Computed values

Q: What does r2SCAN meta-GGA give for an O atom (bonded to 4 In; 3.16 Å from the defect) at an O vacancy holding one H (charge +1; as H on metal; the missing O was bonded to 3 In; nearest metals In at 1.9 Å, In at 2.0 Å, In at 2.9 Å, In at 3.6 Å and In at 3.7 Å) in amorphous In2O3 (remark: not checked against measurements; a learned potential made the glass; without the cell's charged background, about 0.2 eV higher per unit of positive charge; with the core hole its sign may differ)?
A: The O 1s binding energy shift without final-state effects, relative to the O average in the defect-free film is 0.06 eV and the initial-state ΔBE(O 1s) vs. the same atom without the defect is 0.10 eV.

Task: estimate the r2SCAN meta-GGA result for an O atom (bonded to 1 In and 3 Ga; 3.25 Å from the defect) at interstitial H (charge +1; as a hydroxyl; nearest metals Ga at 2.3 Å, In at 2.5 Å, In at 2.5 Å, Ga at 2.7 Å and Ga at 2.9 Å) in amorphous ternary oxide containing indium and gallium in a mole ratio of 1 to 2 (remark: not checked against measurements; a learned potential made the glass; without the cell's charged background, about 0.2 eV higher per unit of positive charge; with the core hole its sign may differ).
Answer: O 1s binding energy shift without final-state effects, relative to the O average in the defect-free film -0.06 eV and initial-state ΔBE(O 1s) vs. the same atom without the defect 0.29 eV

Task: estimate the r2SCAN meta-GGA result for an O atom (of a hydroxyl; neighbours Ga at 1.88 Å (which has 4 O), In at 2.13 Å (5 O); H at 0.972 Å; 0.97 Å from the defect) at interstitial H (charge -1; as a hydroxyl; nearest metals Ga at 2.3 Å, In at 2.7 Å, Ga at 2.9 Å, In at 2.9 Å and Ga at 2.9 Å) in amorphous In-Ga-Zn oxide (In:Ga:Zn = 2:2:1) (remark: not checked against measurements; a learned potential made the glass; metals trap two of the electrons, and in HSE06 such forms are almost never as stable as charge +1; without the cell's charged background, about 0.2 eV higher per unit of positive charge; with the core hole its sign may differ).
Answer: O 1s binding energy shift without final-state effects, relative to the O average in the defect-free film 1.39 eV and initial-state ΔBE(O 1s) vs. the same atom without the defect 1.69 eV

Task: estimate the r2SCAN meta-GGA result for an O atom (bonded to 2 In and 1 Ga; to 1 In and 2 Ga without the defect; 3.43 Å from the defect) at interstitial H (charge +1; as a hydroxyl; nearest metals In at 2.7 Å, Ga at 2.7 Å, In at 2.8 Å, In at 2.8 Å and Ga at 3.2 Å) in a-InGaZnO (In:Ga:Zn = 4:2:3) (remark: not checked against measurements; a learned potential made the glass; without the cell's charged background, about 0.2 eV higher per unit of positive charge; with the core hole its sign may differ).
Answer: O 1s binding energy shift without final-state effects, relative to the O average in the defect-free film 0.00 eV and initial-state ΔBE(O 1s) vs. the same atom without the defect 0.24 eV

Q: What does r2SCAN meta-GGA give for an O atom (neighbours Zn at 1.89 Å (which has 5 O), Ga at 2.01 Å (5 O), In at 2.13 Å (5 O), Ga at 2.13 Å (5 O); 3.83 Å from the defect) at an O vacancy holding two H (charge 0; as two H on metals; the missing O was bonded to 2 In and 1 Ga; nearest metals In at 1.8 Å, Ga at 2.1 Å, In at 2.4 Å, Ga at 3.1 Å and Zn at 3.4 Å) in a-InGaZnO (In:Ga:Zn = 3:1:2) (remark: not checked against measurements; a learned potential made the glass; includes a lasting rearrangement of the glass; with the core hole its sign may differ)?
A: The O 1s binding energy shift without final-state effects, relative to the O average in the defect-free film is 0.10 eV and the initial-state ΔBE(O 1s) vs. the same atom without the defect is 0.51 eV.

Q: What does r2SCAN meta-GGA give for an O atom (bonded to 2 In and 1 Zn; 3.26 Å from the defect) at an O vacancy (charge 0; the missing O was bonded to 1 In and 3 Zn; nearest metals In at 1.5 Å, Zn at 1.8 Å, Zn at 1.9 Å, Zn at 2.6 Å and Zn at 3.0 Å) in a-InGaZnO (In:Ga:Zn = 5:1:6) (remark: not checked against measurements; a learned potential made the glass; with the core hole its sign may differ)?
A: The O 1s binding energy shift without final-state effects, relative to the O average in the defect-free film is -0.67 eV and the initial-state ΔBE(O 1s) vs. the same atom without the defect is 0.02 eV.

Task: estimate the r2SCAN meta-GGA result for an O atom (bonded to 4 In; 3.66 Å from the defect) at interstitial H (charge +1; as a hydroxyl; nearest metals Ga at 2.5 Å, Zn at 2.6 Å, In at 2.7 Å, Zn at 2.8 Å and In at 3.0 Å) in a-InGaZnO (In:Ga:Zn = 2:1:1) (remark: not checked against measurements; a learned potential made the glass; includes a lasting rearrangement of the glass; without the cell's charged background, about 0.2 eV higher per unit of positive charge; with the core hole its sign may differ).
Answer: O 1s binding energy shift without final-state effects, relative to the O average in the defect-free film -0.02 eV and initial-state ΔBE(O 1s) vs. the same atom without the defect 0.21 eV

Task: estimate the r2SCAN meta-GGA result for an O atom (bonded to 2 Ga and 1 Zn; 2.94 Å from the defect) at interstitial H (charge +1; as a hydroxyl; nearest metals Ga at 2.3 Å, Zn at 2.4 Å, Zn at 2.5 Å, Ga at 2.6 Å and Zn at 3.2 Å) in melt-quenched amorphous InGaZnO4 (quench rate 3 K/ps) (remark: not checked against measurements; a learned potential made the glass; without the cell's charged background, about 0.2 eV higher per unit of positive charge; with the core hole its sign may differ).
Answer: O 1s binding energy shift without final-state effects, relative to the O average in the defect-free film -0.45 eV and initial-state ΔBE(O 1s) vs. the same atom without the defect -0.06 eV

Q: What does r2SCAN meta-GGA give for an O atom (bonded to 2 Ga and 1 Zn; 2.48 Å from the defect) at an O vacancy holding one H (charge -1; as H on metal; the missing O was bonded to 1 In and 2 Ga; nearest metals Ga at 1.8 Å, Ga at 1.8 Å, In at 2.1 Å, Ga at 3.6 Å and Ga at 3.6 Å) in a-InGaZnO (In:Ga:Zn = 2:3:1) (remark: not checked against measurements; a learned potential made the glass; it may ionize in a larger cell; metals trap two of the electrons, and in HSE06 such forms are almost never as stable as charge +1; without the cell's charged background, about 0.2 eV higher per unit of positive charge; with the core hole its sign may differ)?
A: The O 1s binding energy shift without final-state effects, relative to the O average in the defect-free film is -0.32 eV and the initial-state ΔBE(O 1s) vs. the same atom without the defect is 0.04 eV.

Q: What does r2SCAN meta-GGA give for an O atom (bonded to 2 In and 1 Zn; 2.77 Å from the defect) at an O vacancy holding one H (charge +1; as H on metal; the missing O was bonded to 1 In and 2 Zn; nearest metals In at 1.8 Å, Zn at 2.1 Å, Zn at 2.7 Å, In at 3.6 Å and In at 3.6 Å) in amorphous In-Zn oxide (In:Zn = 5:1) (remark: not checked against measurements; a learned potential made the glass; without the cell's charged background, about 0.2 eV higher per unit of positive charge; with the core hole its sign may differ)?
A: The O 1s binding energy shift without final-state effects, relative to the O average in the defect-free film is -0.36 eV and the initial-state ΔBE(O 1s) vs. the same atom without the defect is 0.04 eV.

Q: What does r2SCAN meta-GGA give for an O atom (bonded to 3 In; 2.42 Å from the defect) at interstitial H (charge -1; as H on metal; nearest metals In at 1.8 Å, In at 2.1 Å, In at 2.7 Å, Zn at 3.1 Å and Zn at 3.4 Å) in amorphous ternary oxide containing indium and zinc in a mole ratio of 2 to 1 (remark: not checked against measurements; a learned potential made the glass; usually not the lowest form at this charge; without the cell's charged background, about 0.2 eV higher per unit of positive charge; with the core hole its sign may differ)?
A: The O 1s binding energy shift without final-state effects, relative to the O average in the defect-free film is -0.06 eV and the initial-state ΔBE(O 1s) vs. the same atom without the defect is -0.16 eV.

Q: What does r2SCAN meta-GGA give for an O atom (neighbours Zn at 2.02 Å (which has 3 O), In at 2.19 Å (6 O), In at 2.22 Å (5 O), In at 2.24 Å (6 O); 3.19 Å from the defect) at interstitial H (charge -1; as H on metal; nearest metals Zn at 1.6 Å, Ga at 1.8 Å, In at 3.0 Å, Zn at 3.5 Å and In at 3.5 Å) in amorphous In-Ga-Zn oxide (In:Ga:Zn = 2:1:2) (remark: not checked against measurements; a learned potential made the glass; usually not the lowest form at this charge; includes a lasting rearrangement of the glass; without the cell's charged background, about 0.2 eV higher per unit of positive charge; with the core hole its sign may differ)?
A: The O 1s binding energy shift without final-state effects, relative to the O average in the defect-free film is 0.27 eV and the initial-state ΔBE(O 1s) vs. the same atom without the defect is 0.27 eV.